Within DFT (LDA), Hf₂TaTe₆ (C2/m) is found to have a N(E) within ~0.4 eV of EF of 0.466 states/eV per atom. A neutral O vacancy (site 1 of 2) in KCr4O8 (I4/m) (26-atom cell) was studied in r2SCAN+rVV10, where its N(E) within ~0.4 eV of EF equals 0.298 states/eV per atom, its near-EF spin polarization equals 100 %, its net spin magnetic moment per cell equals 20 Bohr magnetons and its largest local spin magnetic moment μ_spin equals 2.254 Bohr magnetons. A neutral Ti-on-In antisite in Ti6InBi (Amm2) (32-atom cell) was studied in r2SCAN+SOC, where its N(E) within ~0.4 eV of EF equals 1.171 states/eV per atom. A neutral N-site vacancy (next to 3 Hf and 3 Nb) in HfNb₂VN₄ (P3m1) (32-atom cell) was studied in DFT-HSE06, where its N(E) within ~0.4 eV of EF equals 0.278 states/eV per atom. A neutral Zr-site vacancy (site 2 of 2) in Zr₂TiNb₃N₆ (P3m1) (48-atom cell) was studied in MS1, where its N(E) within ~0.4 eV of EF equals 0.352 states/eV per atom. Within r2SCAN+SOC, a 2D form of As₃Se₄ (remark: doubtful) is found to have a N(E) within ~0.4 eV of EF of 0.354 states/eV per atom. Sr substituting for La (12-fold site) in MgLaSn2 (I-42m) (1 in 8) was studied in DFT-PBEsol, where its N(E) within ~0.4 eV of EF equals 0.364 states/eV per atom. SrCuGa₂Al (I4̄m2) was studied in optB88-vdW, where its N(E) within ~0.4 eV of EF equals 0.364 states/eV per atom. Zr₄PtAg (P4/mmm) was studied in WC, where its N(E) within ~0.4 eV of EF equals 0.666 states/eV per atom. Within DFT-PBEsol, Hf substituting for Y in YNi3Zn2 (Cmmm) (1 in 6) is found to have a N(E) within ~0.4 eV of EF of 0.633 states/eV per atom. PtAu₂Zn (P4mm) was studied in DFT-HSE06, where its N(E) within ~0.4 eV of EF equals 0.243 states/eV per atom. Ta₈Nb₃ (C2/m) was studied in GAM, where its N(E) within ~0.4 eV of EF equals 1.351 states/eV per atom. Within r2SCAN+SOC, Ti4GaC2Se (P-6m2) is found to have a N(E) within ~0.4 eV of EF of 0.322 states/eV per atom. TiIr2Al (I4/mmm) was studied in DFT-PBEsol, where its N(E) within ~0.4 eV of EF equals 0.280 states/eV per atom. Ta-site Mo in TaCo₂ (Fd3̄m) (1 in 8) was studied in DFT-PBEsol, where its N(E) within ~0.4 eV of EF equals 1.440 states/eV per atom, its near-EF spin polarization equals -8.99 %, its net spin magnetic moment per cell equals 4.318 Bohr magnetons and its largest local spin magnetic moment μ_spin equals 0.312 Bohr magnetons. A neutral Ta-site vacancy in TaNb₂Rh₃ (P4/mmm) (24-atom cell) was studied in DFT-HSE06, where its N(E) within ~0.4 eV of EF equals 0.597 states/eV per atom. A neutral Cu-site vacancy (4-fold site) in Sr₂Cu₃Se₂O₂ (I4/mmm) (36-atom cell) was studied in HISS (remark: doubtful: a missing or small moment may come from starting with too little spin, or none), where its N(E) within ~0.4 eV of EF equals 0.162 states/eV per atom. Within HISS+SOC, MgHfTiAg (Cmm2) is found to have a N(E) within ~0.4 eV of EF of 0.343 states/eV per atom. Within DFT-PBEsol, Pd-site Nb in delafossite PdCoO₂ (1 in 7) is found to have a N(E) within ~0.4 eV of EF of 0.372 states/eV per atom. A neutral Ni-site vacancy in Heusler ScNi₂Ga (32-atom cell) was studied in optPBE-vdW, where its N(E) within ~0.4 eV of EF equals 0.676 states/eV per atom. Ni₂Cu₃Al₃ (P6̄2m) was studied in AM05, where its N(E) within ~0.4 eV of EF equals 0.299 states/eV per atom. A neutral Pd self-interstitial in half-Heusler YbPdBi (24-atom cell) was studied in DFT-HSE06 (remark: doubtful), where its N(E) within ~0.4 eV of EF equals 0.883 states/eV per atom. A neutral Hf-on-Ir antisite in Sc₂HfIr₂ (P3̄m1) (45-atom cell) was studied in DFT-HSE06, where its N(E) within ~0.4 eV of EF equals 0.507 states/eV per atom. A neutral Ti-site vacancy in TiRh₂Si (I4/mmm) (32-atom cell) was studied in DFT-r2SCAN, where its N(E) within ~0.4 eV of EF equals 0.344 states/eV per atom. Within LAK, RuB2 (Pmmn) (remark: doubtful: the average over energy may be far from the value at the Fermi level itself, and can even change the other way) is found to have a N(E) within ~0.4 eV of EF of 0.221 states/eV per atom. Fe₆Co₅Ni (P3̄m1) was studied in SOGGA, where its N(E) within ~0.4 eV of EF equals 0.957 states/eV per atom, its near-EF spin polarization equals -67.58 % and its largest local spin magnetic moment μ_spin equals 2.715 Bohr magnetons. Within DFT (LDA), Ca₃ZnO (R3̄m) is found to have a N(E) within ~0.4 eV of EF of 0.648 states/eV per atom. Within DFT-r2SCAN, Ta3AsP2 (P-6m2) is found to have a N(E) within ~0.4 eV of EF of 0.169 states/eV per atom. BaFe4Sb12 (Im-3) was studied in HISS, where its N(E) within ~0.4 eV of EF equals 0.265 states/eV per atom, its near-EF spin polarization equals 41.94 % and its largest local spin magnetic moment μ_spin equals 2.097 Bohr magnetons. PdNiIn2 (Fm-3m) was studied in DFT (LDA), where its N(E) within ~0.4 eV of EF equals 0.451 states/eV per atom. Within DFT-PBEsol, W-site Cu in WRh₃ (P6₃/mmc) (1 in 6) is found to have a N(E) within ~0.4 eV of EF of 0.815 states/eV per atom. LaPdGeN (P4/nmm) was studied in rMS-RPBEl, where its N(E) within ~0.4 eV of EF equals 0.369 states/eV per atom.